[r2SCAN] orthorhombic Al2AsIn3Sb4 (Imm2, #44), neutral Sb monovacancy (site 3 of 4), calculated in a cell of 30 atoms: mean radial shift ⟨Δr⟩ of the defect's first neighbours (negative if inward) = -0.237 Å, greatest distance moved by any host atom = 1.232 Å
[r2SCAN] rhombohedral CS3Te3Y8 (R-3m, #166), neutral Y monovacancy (3-fold site), calculated in a cell of 30 atoms: near-Fermi-level density of states (DOS, window half-width ≈ 0.4 eV) = 0.504 states/eV per atom
[PBEsol] orthorhombic MnPRh (Pnma, #62), (010) slab, 7.2 Å thin film: specific surface energy = 2.06 J/m²
[r2SCAN] BeHg3Te4 (I-42m), Cd substituting for Hg (site 2 of 2), 1 in 12: unit-cell edge length a = 6.348 Å, lattice parameter c = 12.59 Å, ⟨dNN⟩ (dopant site, 4-fold coordination) = 2.826 Å, relative change in volume per atom = -0.025 %
[rMS-RPBEl] TiTaNbCo9 (Amm2), neutral Co vacancy (next to 8 Co, 1 Nb, 1 Ta and 2 Ti), 24-atom cell: near-Fermi-level density of states (DOS, window half-width ≈ 0.4 eV) = 0.954 states/eV per atom
[PBEsol] trigonal GeNi3PdSi (P3m1, #156), Pt on the Pd site, 1-in-6 replacement: near-Fermi-level density of states (DOS, window half-width ≈ 0.4 eV) = 0.507 states/eV per atom
[LDA] MgAl2O4 (Cmcm), Ti substituting for Al, 1 in 12: net spin magnetisation per cell = 1 Bohr magnetons, highest spin magnetic moment among all atomic sites = 0.966 Bohr magnetons
[DD-RSH-CAM] monoclinic CdCs4Pb2Zn (C2/m, #12), Ag on the Cd site, 1-in-4 replacement: calculated widest band gap in the vicinity of the Fermi level = 0.262 eV, net spin magnetisation per cell = 1 Bohr magnetons, highest spin magnetic moment among all atomic sites = 0.110 Bohr magnetons